Q: What does DFT-r2SCAN give for Ga2AgBa6 (Immm)?
A: The states at the Fermi level is 0.81 per eV per atom.